Calculated properties

Te1 Ti3 (Pm-3m, no. 221) by r2SCAN => lightness (L*) 80, CIELAB red-green coordinate a* -3, CIELAB b* (+ yellow, − blue) 7, C*ab 8
Ba1 Ca1 Ge2 Mg2 (P-3m1, no. 164) by r2SCAN => magnitude of the Ca quadrupole coupling constant 0.250 MHz, max. NQR freq. (Ca) 0.054 MHz, EFG Vzz (Mg) 1.92 ×10²¹ V/m², EFG asymmetry parameter η at the Mg site 0.00, magnitude of the Mg quadrupole coupling constant 9.23 MHz, max. NQR freq. (Mg) 2.77 MHz